Simulation summary

* monoclinic Ta10Nb (C2/m, monoclinic): r2SCAN meta-GGA stiffness matrix element C11 277 GPa, stiffness matrix element C12 166 GPa, stiffness matrix element C13 157 GPa, stiffness matrix element C22 272 GPa, stiffness matrix element C23 165 GPa, stiffness matrix element C33 277 GPa
* orthorhombic Rb2Sb3 (Fmmm, orthorhombic): r2SCAN+rVV10 formation energy from the elements -0.46 eV per atom
* Sc2ZnGa9 (P4/mmm): r2SCAN meta-GGA formation energy from the elements -0.26 eV per atom
* monoclinic Rb3LaSm2Te6 (C2/m, monoclinic): r2SCAN+rVV10 shifted to the HSE06 gap (remark: 4f levels left out) calculated blueshift of the absorption onset from the bandgap 0.69 eV, direct absorption onset at α = 10 μm⁻¹ 2.84 eV, α_dir(589 nm) 0.00 per μm, theoretical maximum power conversion efficiency of a 0.5 μm thick solar cell from direct absorption 6.2 %
* tetragonal Ba2Au4SnGe3 (P-4m2, tetragonal): r2SCAN meta-GGA NN Au–Ge separation 2.62 Å, NN Au–Sn separation 2.77 Å, NN Ba–Au separation 3.51 Å
* orthorhombic NbRh5Pt6 (Immm, orthorhombic): r2SCAN meta-GGA real part of the dielectric constant at a wavelength of 633 nm -17, ε2 at 633 nm 33
* monoclinic NaLiY2Te4 (P2/m, monoclinic): r2SCAN+rVV10 effective mass of holes in the a direction 0.44 m0, mh* along b 0.48 m0, effective mass of holes along c* 1.6 m0
* cubic CaCo4Sb12 (Im-3, cubic): r2SCAN meta-GGA density of states at the Fermi energy including spin-orbit interaction 0.39 per eV per atom
* monoclinic Sc4Ta2In3C3 (C2/c, monoclinic): r2SCAN meta-GGA density of states at the Fermi energy including spin-orbit interaction 0.48 per eV per atom
* monoclinic La2IrSn2 (C2/m, monoclinic): r2SCAN meta-GGA Fermi-level DOS projected onto La 5d orbitals (per eV per La atom) 0.42, Fermi-level DOS projected onto La 4f orbitals (per eV per La atom) 0.068, Fermi-level DOS projected onto Ir 5d orbitals (per eV per Ir atom) 0.33, Fermi-level DOS projected onto Sn 5s orbitals (per eV per Sn atom) 0.019, Fermi-level DOS projected onto Sn 5p orbitals (per eV per Sn atom) 0.37
* rhombohedral calcium tetrafluoroborate (R-3, rhombohedral): r2SCAN+rVV10 electron band mass 3.90 m0
* monoclinic Ca3Ir2B (C2/c, monoclinic): r2SCAN meta-GGA abs. cross section per particle volume (small sphere in water, 400–700 nm) 17 μm²/μm³, abs. cross section per particle volume (small sphere in water, 700–1350 nm) 7.9 μm²/μm³
* trigonal CsTmMnBr6 (P312, trigonal): r2SCAN+U+rVV10 local magnetic moment on Mn excluding 4f moments 4.57 μ_B
* tetragonal Au7GaSn2Sb2 (I4/mmm, tetragonal): r2SCAN meta-GGA abs. cross section per particle volume (small sphere in water, 400–700 nm) 18 μm²/μm³, abs. cross section per particle volume (small sphere in water, 700–1350 nm) 2.5 μm²/μm³
* tetragonal barium indate (P4/mmm, tetragonal): r2SCAN meta-GGA NN In–O separation 2.06 Å, NN Ba–O separation 2.77 Å
* ZrMnGe (P4/nmm): r2SCAN meta-GGA Fermi-level DOS projected onto Zr 4d orbitals (per eV per Zr atom) 0.64, Fermi-level DOS projected onto Mn 3d orbitals (per eV per Mn atom) 0.42, Fermi-level DOS projected onto Ge 4s orbitals (per eV per Ge atom) 0.011, Fermi-level DOS projected onto Ge 4p orbitals (per eV per Ge atom) 0.12